According to transition-state theory on rev-vdW-DF2//r²SCAN+rVV10, the reaction O-H* + B2H6 → O-BH2* + BH3* + H2 (with further changes of bonds) on methylated amorphous SiO2 with 2.8 Si-CH3/nm² and 1.4 OH/nm² (model of SiOCH) (1.45 nm² supercell, gas pressure 10 Pa) (remark: this method missed its lab check on sticking probabilities; one patch of a glass that a learned potential made; other bonds change too; the slab may have a lower form) has an Arrhenius activation energy of the surface reaction starting from the adsorbed state at 250 °C of 1.10 eV, a lg(k/s⁻¹) for the reaction starting from the adsorbed state, 250 °C of 1.1, a log10 of the back-reaction rate constant in s⁻¹ at 250 °C of 3.3 and a log10 of the fraction of impinging molecules that react at 250 °C of -10.9.